Simulation summary

HSE06 on r²SCAN geometries run on amorphous indium-gallium oxide (2:1 In:Ga), O atom (bonded to 2 In and 1 Ga; to 3 In and 1 Ga without the defect; 3.95 Å from the defect) at an O vacancy with one H 2.6 Å away (charge -1; as H on metal; the missing O was bonded to 2 In and 1 Ga; the metals nearest to the vacant site are In at 1.4 Å, In at 1.9 Å, Ga at 2.2 Å, In at 3.4 Å and In at 3.4 Å) (remark: such values missed their lab check; a learned potential made the glass; metals trap two of the electrons, and in HSE06 such forms are almost never as stable as charge +1; the sign means little, as η is near 1) finished: quadrupole coupling C_Q of ¹⁷O = 2.41 MHz
LAK on r²SCAN geometries run on amorphous In-Zn oxide (In:Zn = 1:3), O atom (bonded to 2 In and 2 Zn at 1.98 to 2.22 Å), defect-free, quenched sample 5 (remark: such values missed their lab check; a learned potential made the glass) finished: quadrupole coupling C_Q of ¹⁷O = -1.64 MHz
r2SCAN run on amorphous indium-gallium oxide (1:2 In:Ga), O atom (bonded to 1 In and 2 Ga; 2.65 Å from the defect) at an O vacancy holding two H (charge 0; as two H on metals; the missing O was bonded to 3 Ga; nearest metals Ga at 1.9 Å, Ga at 2.3 Å, Ga at 2.7 Å, Ga at 3.0 Å and Ga at 3.3 Å) (remark: such values missed their lab check; a learned potential made the glass; includes a lasting rearrangement of the glass) finished: quadrupole coupling C_Q of ¹⁷O = 5.69 MHz, field-gradient asymmetry η = 0.18
r2SCAN run on amorphous gallium-zinc oxide (1:2 Ga:Zn), O atom (bonded to 1 Ga and 2 Zn; 3.83 Å from the defect) at an O vacancy with one H 3.8 Å away (charge -1; as H on metal; the missing O was bonded to 2 Ga and 1 Zn; the metals nearest to the vacant site are Zn at 1.7 Å, Ga at 1.8 Å, Zn at 2.1 Å, Zn at 2.4 Å and Zn at 2.8 Å) (remark: such values missed their lab check; a learned potential made the glass; metals trap two of the electrons, and in HSE06 such forms are almost never as stable as charge +1) finished: quadrupole coupling C_Q of ¹⁷O = -2.41 MHz, field-gradient asymmetry η = 0.75